Computed values

Au5Ag4Al (space group P4/mmm), (110) surface, 6.2 Å film by EAM (force field) → surface energy 1.0 J/m2